formula; case; method; remark; initial-state O 1s binding-energy shift (relative to its element's mean in the defect-free film) [eV]; initial-state O 1s binding-energy shift (relative to the same atom without the defect) [eV]
amorphous InGaZnO4; "O atom (bonded to 1 In, 1 Ga and 1 Zn; 3.24 Å from the defect) at an O vacancy holding one H (charge -1; as H on metal; the missing O was bonded to 2 Ga and 1 Zn; nearest metals Ga at 1.9 Å, Zn at 2.5 Å, Ga at 2.9 Å, Ga at 3.1 Å and In at 3.6 Å)"; r2SCAN; "not checked against measurements; a learned potential made the glass; metals trap two of the electrons, and in HSE06 such forms are almost never as stable as charge +1; includes a lasting rearrangement of the glass; without the cell's charged background, about 0.2 eV higher per unit of positive charge; with the core hole its sign may differ"; 0.17; -0.04